First-principles data

At the HSE level, cubic Co2AlSi (Fm-3m) (+0.8% isotropic strain within the (110) plane) (remark: without LO-TO splitting) shows a highest Γ-point phonon frequency of 374 cm⁻¹.
At the PET-OMat-S (machine-learned potential) level, rhombohedral PbSn (R-3m) (-2% uniaxial strain parallel to [1-100]) (remark: without LO-TO splitting) shows a highest Γ-point phonon frequency of 157 cm⁻¹.